crystal	system	theory	remark	result
ruthenium (0001) bearing a complete H adlayer in the fcc positions	O atom (in C2H2F3O2; bonded to H and C) of reacted CF3COOH (turned into C2H2F3O2 (with H from the slab, on Ru)), coverage 0.99 per nm²	PBEsol ΔSCF on r2SCAN+rVV10 geometries	its lab check passed, but had no case like this; other products may be lower	O 1s core-electron binding energy (CEBE) from EF on a scale anchored to one measured line 533.05 eV
bare Si(100), with buckled dimers (p(2×2))	O atom (bonded to S, and to Si of the surface) of intact adsorbed SOCl2, coverage 0.85 per nm²	r2SCAN ΔSCF on r2SCAN+rVV10 geometries	its lab check passed, but had no case like this; at best metastable, as a reacted form is lower; a bond of the surface opens; less sure, as electrons probably drifted into a level that the hole pulls down	O 1s core-electron binding energy (CEBE) from the adsorbate-free substrate's vacuum level on a scale anchored to one measured line 537.25 eV
amorphous Al2O3 bearing 7.2 OH groups per square nanometer	O atom (bonded to S) of intact adsorbed MeSO3H, coverage 0.90 per nm²	PBEsol ΔSCF on r2SCAN+rVV10 geometries	its lab check passed, but had no case like this; one small patch, and a learned potential made the glass; the surface is metastable, as it has a lower form; at best metastable, as a reacted form is lower	O 1s core-electron binding energy (CEBE) from the adsorbate-free substrate's vacuum level on a scale anchored to one measured line 537.70 eV; ΔBE(O 1s) vs. the substrate peak 1.66 eV
clean TiN(100) surface	O atom (bonded to S, and to Ti of the surface) of intact adsorbed MeSO3H, coverage 0.86 per nm²	RPBE ΔSCF on r2SCAN+rVV10 geometries	its lab check passed, but had no case like this; at best metastable, as a reacted form is lower	O 1s core-electron binding energy (CEBE) from EF on a scale anchored to one measured line 533.88 eV
amorphous Al2O3 on ZnO(11-20)	mean line of the regular O atoms inside the amorphous Al2O3 in a stack	r2SCAN ΔSCF on HSE06 geometries	one small model of the interface; includes this model's interface dipole	oxygen 1s core-electron binding energy (ref. ZnO VBM, single-line experimental calibration) 529.68 eV
monoclinic HfO2(-111) hydroxylated to 2.3 bridged and 2.3 terminal OH groups/nm²	surface O atom (bonded to 3 Hf, and to Mo of the adsorbate; 1.1 Å below the adsorbate-free surface's top heavy atom) beside intact adsorbed MoO2Cl2, coverage 0.76 per nm²	r2SCAN ΔSCF on r2SCAN+rVV10 geometries	its lab check passed, but had no case like this	O 1s core-electron binding energy (CEBE) from the adsorbate-free substrate's vacuum level on a scale anchored to one measured line 535.49 eV; ΔBE(O 1s) vs. the substrate peak 0.28 eV; initial-state contribution to the O 1s core-level shift relative to the substrate peak 0.42 eV; relaxation contribution to the O 1s chemical shift with respect to the substrate peak -0.14 eV
bare RuAl(110)	O atom (in C3H9OSi; bonded to Si, and to 2 Al and Ru of the surface) of reacted SiMe3(OMe) (split into C3H9OSi (on Al and Ru) and CH3 (on Al and Ru)), coverage 1.00 per nm²	r2SCAN ΔSCF on r2SCAN+rVV10 geometries	its lab check passed, but had no case like this; other products may be lower	O 1s core-electron binding energy (CEBE) from EF on a scale anchored to one measured line 531.33 eV
amorphous Si3N4 bearing 4.3 NH2 groups and 4.3 NH groups per square nanometer	O atom (in C6MoO6; bonded to C; 2.2 Å above the adsorbate-free surface's top heavy atom; one of 4 alike) of reacted Mo(CO)6 (turned into C6H2MoNO6 (with NH2 from the slab, on Si)), coverage 0.86 per nm²	PBEsol ΔSCF on r2SCAN+rVV10 geometries	its lab check passed, but had no case like this; one small patch, and a learned potential made the glass; the surface is metastable, as it has a lower form; other products may be lower	O 1s core-electron binding energy (CEBE) from the adsorbate-free substrate's vacuum level on a scale anchored to one measured line 537.25 eV
p(2×2)-O/Ir(111) (0.25 ML, fcc hollow)	O atom (in C4O4W; bonded to C; O-C 1.15 Å; one of 3 alike) of reacted W(CO)6 (split into C4O4W (on Ir and O) and 2 × CO (on Ir)), coverage 0.98 per nm²	PBEsol ΔSCF on r2SCAN+rVV10 geometries	its lab check passed, but had no case like this; other products may be lower	O 1s core-electron binding energy (CEBE) from EF on a scale anchored to one measured line 531.81 eV
α-cristobalite SiO2(101) with 4.9 single silanols per nm²	O atom (in C3H9O3Si; bonded to H and O; accepting an H bond from O, donating an H bond to O) of the adsorbed product of the step O-SiMe3* + O3 → O-SiMe2(CH2-OOOH)* (earlier: SiMe3(NMe2) binds at O-H and loses NMe2 as HNMe2), coverage 0.61 per nm²	HSE06 ΔSCF on r2SCAN+rVV10 geometries	its lab check passed, but had no case like this; the product may have lower forms; less sure, as electrons probably drifted into a level that the hole pulls down	O 1s core-electron binding energy (CEBE) from the adsorbate-free substrate's vacuum level on a scale anchored to one measured line 539.89 eV; ΔBE(O 1s) vs. the substrate peak 1.94 eV
bare C54-TiSi2(001)	O atom (bonded to Si and Ti of the surface) of reacted O2 (split into 2 × O (on Si and Ti)), coverage 0.64 per nm²	r2SCAN ΔSCF on r2SCAN+rVV10 geometries	its lab check passed, but had no case like this; the thin slab distorts; the surface is metastable, as it has a lower form; other products may be lower	O 1s core-electron binding energy (CEBE) from EF on a scale anchored to one measured line 530.11 eV
clean surface of InGaZnO4 in the amorphous phase	surface O atom (bonded to O, Zn and In; 2.6 Å below the adsorbate-free surface's top heavy atom) beside reacted F2 (split into F (on Ga and Zn) and F (on Zn)), coverage 0.86 per nm²	HSE06 ΔSCF on r2SCAN+rVV10 geometries	its lab check passed, but had no case like this; one small patch, and a learned potential made the glass; other products may be lower	O 1s core-electron binding energy (CEBE) from the adsorbate-free substrate's vacuum level on a scale anchored to one measured line 538.30 eV; ΔBE(O 1s) vs. the substrate peak 2.25 eV
gaseous bis(acetylacetonato)palladium (Pd(acac)2)	O atom (bonded to C and Pd; one of 4 alike), isolated molecule	PBEsol ΔSCF on r2SCAN+rVV10 geometries	its lab check passed, but lacked some of these elements	O 1s XPS binding energy on the vacuum scale with single-line experimental calibration 537.27 eV; O 1s chemical shift referenced to the oxygen atom bonded to 2 H in the free H2O molecule -2.63 eV
amorphous HfO2 sandwiched between TiN(001) electrodes with 5.2 additional O atoms/nm²	O atom (bonded to 3 Hf at 2.13 to 2.18 Å and 1 La at 3.04 Å; bonded to the added La; 4.8 Å into the amorphous HfO2 from the electrode's outer plane) at La on Hf's site (2.9 Å into the amorphous HfO2 from the electrode's outer plane) in a stack	LAK ΔSCF on r2SCAN geometries	atoms' shifts narrowly missed their lab check; one small model of the interface; the stack has a lower, rebuilt form; includes a wider rearrangement of the stack; atoms move off their sites; the oxide's binding energies are probably too high	BE(O 1s) from the Fermi level after calibration against a single measured line 530.23 eV
hydroxylated wurtzite ZnO(0001), with 5.6 bridging OH per nm²	surface O atom (bonded to 3 Zn, and to Zn of the adsorbate; 0.1 Å below the adsorbate-free surface's top heavy atom) beside the adsorbed product of the step O-ZnEt* + O3 → O-Zn(OOOEt)* (earlier: ZnEt2 binds at O-H and loses Et as C2H6), coverage 0.92 per nm²	r2SCAN ΔSCF on r2SCAN+rVV10 geometries	its lab check passed, but had no case like this; the slab has an unscreened polarization field; the slab's own field lowers the top's lines by roughly 0.2 eV against the substrate's; the product may have lower forms	O 1s core-electron binding energy (CEBE) from the adsorbate-free substrate's vacuum level on a scale anchored to one measured line 532.78 eV; ΔBE(O 1s) vs. the substrate peak -0.50 eV; initial-state contribution to the O 1s core-level shift relative to the substrate peak -0.47 eV
bare Rh(111)	O atom (bonded to 2 O, and to Rh of the surface) of intact adsorbed O3, coverage 1.01 per nm²	r2SCAN ΔSCF on r2SCAN+rVV10 geometries	at best metastable, as a reacted form is lower	O 1s core-electron binding energy (CEBE) from EF on a scale anchored to one measured line 532.97 eV